Computed values

crystal & space group & case & theory & remark & computed electronic band gap [eV] & experimental value \\
\hline
stannite copper zinc germanium sulfide & - & +1% uniaxial strain along [001] & DFT-HSE06 & - & 1.79 & unstrained Cu2ZnGeS4 (stannite, I-42m): band gap = 2.25 eV (300 K, direct) \\
Fe$_{5}$CoMn$_{6}$ & Immm & - & DFT-PBEsol & doubtful & 0.00 & - \\
Ir5CoAl4 & P4/mmm & -1% biaxial strain in the (001) plane & PBEsol+DMFT & - & 0.00 & - \\
MnCu$_{3}$Zn$_{4}$ & P4/mmm & under biaxial strain of -1.5% in the (100) plane & DFT-r2SCAN & - & 0.00 & - \\
Y2Mn2Ga2Ge & C2/m & - & DFT-HSE06 & - & 0.00 & - \\
ZrTi2NiSi4 & Pm & -3.6% biaxial strain in the (001) plane, other dimensions held & DFT (LDA) & - & 0.00 & - \\
AgCuSnTe$_{3}$ & P2$_{1}$/m & ε_[100] = +1.6%, uniaxial & DFT-r2SCAN & - & 0.00 & - \\
CsCuZnSe$_{2}$ & Cmme & - & DFT-HSE06 & - & 3.02 & - \\